Computed values

When the (001) face of K3WS4 (space group #217) (t_film = 11.4 Å) is calculated with HSE06, the calculated E_g is 0.00 eV.
When the (110) face of YAlC (space group #63) (t_film = 13.0 Å) is calculated with PBEsol, the density of states within about 0.2 eV of the Fermi energy is 0.484 states/eV per atom.